{"compound": "alpha-cristobalite SiO2 (101) surface carrying 4.9 × 10¹⁴ single silanols/cm²", "system": "loss peak (mostly the O-H stretch of weakly hydrogen-bonded OH bonded to Si; the higher in wavenumber of 2 such) in the infrared difference spectrum (after less before, reacting groups only, field normal to the surface, 20 cm-1 line width) of the step La-O-H* + HfCl4 → La-O-HfCl3* + HCl (earlier: LaCp3 binds at O-H and loses Cp as CpH, then H2O replaces the grafted group's Cp with OH, releasing CpH (twice)), lateral cell size 1.6 nm²", "method": "r2SCAN+rVV10", "remark": "not checked against measurements; other bonds also changed, which the equation doesn't show; the product may have lower forms", "infrared intensity lost (per cell, as that of one line of the same height) [km/mol]": 15}
{"compound": "β-Si3N4(0001) functionalized with NH2 at 6.0/nm² and NH at 6.0/nm²", "system": "loss peak (mostly the antisymmetric N-H stretch of weakly hydrogen-bonded NH2 bonded to Si) in the infrared difference spectrum (after less before, reacting groups only, field normal to the surface, 20 cm-1 line width) of the step N-H* + HfI4 → N-HfI3* + HI, lateral cell size 1.5 nm²", "method": "r2SCAN+rVV10", "remark": "not checked against measurements; the product may have lower forms", "infrared intensity lost (per cell, as that of one line of the same height) [km/mol]": 25}